Computed values

Crystal & Space group & Case & Theory & Remark & Highest zone-center phonon frequency [cm-1] \\
\hline
Hf₂TiNbN & P4/mmm, no. 123 & - & SevenNet-0 (machine-learned potential) & without LO-TO splitting & 410 \\
Ni2Ge2STe3 & R3m & on the lattice of Pb2Ge2STe3 & DFT (PBEsol) & without LO-TO splitting & 171 \\